willemite-II Si3N4; MACE-MPA-0 (machine-learned potential); energy relative to the Fd-3m phase -33.04 meV atom⁻¹
4H-SnS2 (space group P63mc); PET-OMat-S+D3(BJ) (machine-learned potential); energy relative to the Fd-3m phase -0.55 meV atom⁻¹
rutile GeO2 (space group P42/mnm); PBEsol; energy relative to the Fd-3m phase -221.5 meV atom⁻¹
MgAg2 (space group P63/mmc, hexagonal); EAM (force field); energy relative to the Fd-3m phase -7.74 meV atom⁻¹